Calculated properties

With DFT (LDA), we obtain for the (001) surface of CsAuSe2S (space group C2/c) (7.0 Å film) an ionisation energy of 5.00 eV.